{"formula": "monoclinic hafnium dioxide", "case": "Ba dopant on a Hf site complexed with a S dopant on an O site, charge +1, spin 1/2, on the O site with 3 Hf at a mean 2.08 Å, about C1 symmetry, nucleus: S with 2 O at 1.66 to 2.02 Å, 3 Hf at 2.48 to 3.21 Å and 1 Ba at 2.84 Å, part of the defect and with the most spin", "xc": "r2SCAN on HSE06 geometries", "remark": "this charge is never the stable one", "net spin on the atom (in its Voronoi cell) [electrons]": 0.481}